Calculated properties

compound  symmetry  system  method  remark  result
W at the coincidence interface of Rh(111) with N-terminated wurtzite AlN(000-1)  -  one solute atom per 0.75 nm², matched at 4:3 surface cells, rotated by 30°, AlN strained by -0.1% and -0.1%  RPBE  the same calculation in r2SCAN missed its lab check; an idealized interface, with no sites tried inside the AlN  change in Griffith work of interfacial separation per solute atom (Rice-Wang, negative if embrittling), solute on the rhodium fracture surface -0.09 eV
ScF3(100) at its fivefold site  -  ligand transfer F* + BCl3 → Cl* + BFCl2, which hands Cl to a top Sc atom (originally bonded to 5 F), 1.62 nm² cell  ωB97M-V//r²SCAN+rVV10  not checked against measurements  E(most strongly bound state found) − E(separated reactants) -2.15 eV; reaction energy from the deepest bound state found to the separated products 1.53 eV
initially bare α-quartz SiO2(0001), closed by siloxane bridges, after adsorbing 2.8 HCl per nm²  -  reaction HCl(g) → HCl(surface, split or whole), 1.44 nm² cell  r²SCAN+rVV10  not checked against measurements; a rebuilt layer, which a real surface needn't reach  coverage-averaged reaction energy, 0 → this coverage -0.76 eV; mean energy of reaction for raising the coverage from 1.4 per nm² to this value -0.68 eV
gas-phase dissociation LaCl3(PMe3)⁻ → LaCl2(PMe3)⁻ + Cl  -  -  ωB97M-V//ωB97X-D3(BJ)  not checked against measurements; a ground state's spin is unsure  energy of dissociation at 0 K 5.75 eV
monoclinic ZrO2  P21/c  pair made of a F interstitial and Nb on the Zr site, charge -1, spin 1/2, about C1 symmetry, nucleus: O with 1 Nb at 1.99 Å and 2 Zr at 2.07 to 2.08 Å, 1.99 Å from the atom with the most spin  r²SCAN on HSE06 geometries  in a test radical the isotropic part was over 25% off the all-electron value  isotropic part of the ¹⁷O hyperfine tensor -0.04 MHz; ¹⁷O anisotropic HFCC A_aniso (A∥ = A_iso + 2A_aniso) -3.66 MHz
aqueous [Co(C2H4NO2)2(H2O)2]⁺  -  octahedral, singlet, ligand bound by 2 amine N and 2 carboxyl O; ligand, in any protonation state: glycinate  B3LYP-D4/C-PCM with 12 explicit outer waters  -  Co–O(ligand carboxyl) bond distance (mean) 1.885 Å; mean length of the Co–N bonds to the ligand's amine donors 1.956 Å; mean bond length ⟨Co–O_w⟩ 1.938 Å; number of solute–outer water hydrogen bonds with the solute as donor 7; number of H-bonds accepted by the solute from the outer waters 4
the gas-phase protolysis HfCl3F + HF → HfCl2F2 + HCl  -  -  transition-state theory with Eckart tunneling on ωB97M-V//ωB97X-D3(BJ)  this method missed its lab check on rates  log10 P_rxn (per collision, T = 100 °C, high-pressure limit) -3.2; log10 P_rxn (per collision, T = 200 °C, high-pressure limit) -3.4; log10 P_rxn (per collision, T = 300 °C, high-pressure limit) -3.4; log10 P_rxn (per collision, T = 400 °C, high-pressure limit) -3.5
the reaction CoCl2* → CoCl* + Cl* on Al/Co-terminated CoAl(110) precovered with 14.3 Al per nm²  -  0.91 nm² cell  harmonic transition-state theory on rev-vdW-DF2  this method missed its lab check on clean surfaces' barriers; the surface itself rearranges; an adsorbed state may be short-lived  log10 of the reverse rate coefficient in s⁻¹ per surface site at 300 °C, for unit coverages of the reacting species 9.6
gas-phase dissociative ionization e⁻ + Mo(acac)3 → Mo(acac)2 + acac⁺ (rearranged) + 2 e⁻  -  acac: acetylacetonato  B2GP-PLYP-D3(BJ)//ωB97X-D3(BJ)  not checked against measurements  thermodynamic energy threshold E_thr at 0 K 12.56 eV
thermal ALD of W on W(110) from WH2Cp2, then O2, then H2  -  doses: 10 Pa for 2 s then 100 Pa for 10 s then 100 Pa for 10 s, with 5 s purges  a mean-field microkinetic model on RPBE//rev-vdW-DF2 (worse than guessing on published processes)  this model missed its lab check; the precursor already loosens a ligand as it lands; the model has no sink for the precursor's carbon, so any that stays limits growth; saturation is unsure, as dense layers rebuild the surface  ALD window lower temperature limit, 50–400 °C scan 325 °C
single copper adatom at the B-type step edge, with its triangular microfacet, on palladium (111)  -  -  transition-state theory on RPBE with PBEsol's prefactor  the same calculation in r2SCAN+rVV10 missed its lab check on barriers; the slab's magnetism may be an artefact  step-edge diffusion hop rate per path along the lower side of the step at 25 °C 1.8e+07 s⁻¹; step-edge diffusion hop rate per path along the lower side of the step at 100 °C 1.9e+08 s⁻¹; step-edge diffusion hop rate per path along the lower side of the step at 250 °C 2.9e+09 s⁻¹; step-edge diffusion hop rate per path along the lower side of the step at 400 °C 1.3e+10 s⁻¹
AsH3 on an initially clean (100) surface of Si0.5Ge0.5 with tilted (buckled) dimers in a p(2×2) arrangement  -  coverage 0.82 per nm², reacted: split into AsH2 (on Si) and H (on Si), 1 As-H bond opened  r²SCAN+rVV10  this method missed its lab check; one random arrangement of the alloy; other products may be lower  energy of reactive adsorption from the gas phase, negative for exothermic adsorption -1.94 eV
Ga-Zn-O in the amorphous phase (Ga:Zn at. ratio 1:5)  -  O atom (bonded to 1 Ga and 3 Zn at 1.85 to 2.04 Å), defect-free, quenched sample 5  DFT-r2SCAN  such values missed their lab check; a learned potential made the glass  C_Q (e²qQ/h) of ¹⁷O -2.37 MHz; quadrupole asymmetry parameter η 0.66
GaN(10-10) with one NH2 on each top Ga and one H on each top N, with adsorbed CF2  -  coverage 1.01 per nm², reacted: CH2NF2 (with NH2 from the surface, on Ga)  rev-vdW-DF2//r²SCAN+rVV10  not checked against measurements; other products may be lower  energy of reactive adsorption from the gas phase, negative for exothermic adsorption -2.20 eV
bare (0001) surface of α-Al2O3  -  etch step CF3I(g) → CF3 (on 1 O) + I (on 1 Al), with the surface's O-Al and O-Al formed (CF3I breaking its C-I bond), 1.37 nm² cell  RPBE//r²SCAN+rVV10  not checked against measurements; the saddle may be that of another motion  activation barrier relative to the adsorbed reactants 2.10 eV; ΔE‡ measured from the separated reactants 2.06 eV; activation energy of the reverse reaction 2.50 eV
wurtzite AlN  P63mc  pair made of Zn on the Al site and Zn on the Al site, charge -1, spin 1/2, about Cs symmetry, nucleus: Al with 4 N at 1.87 to 1.91 Å, 4.36 Å from the atom with the most spin, mean of 2 alike  PBEsol on HSE06 geometries  the isotropic part lacks core polarization  isotropic component of the aluminum-27 hyperfine interaction -4.52 MHz; ²⁷Al anisotropic hyperfine constant b (A∥ = a + 2b) 0.61 MHz